DFT results

Q: What does r2SCAN+D3(BJ) give for C<sub>10</sub>H<sub>8</sub>BrN<sub>3</sub>O<sub>2</sub> [P2<sub>1</sub>/m]?
A: The minimum first-shell distance around N is 1.235 angstrom and the maximum distance from N to its first-shell neighbors is 1.433 angstrom.

Q: What does PBEsol give for ordered Sc<sub>0.5</sub>Al<sub>0.25</sub>Ga<sub>0.25</sub>N [Pm]?
A: The minimum first-shell distance around N is 1.878 angstrom and the maximum distance from N to its first-shell neighbors is 2.150 angstrom.

Task: estimate the r2SCAN result for InB<sub>3</sub>NP<sub>3</sub> [Pm].
Answer: minimum first-shell distance around N 1.498 angstrom and maximum distance from N to its first-shell neighbors 1.513 angstrom

Task: estimate the HSE06+D3 result for C5H5ClIN [P21/m].
Answer: minimum first-shell distance around N 1.047 angstrom and maximum distance from N to its first-shell neighbors 1.047 angstrom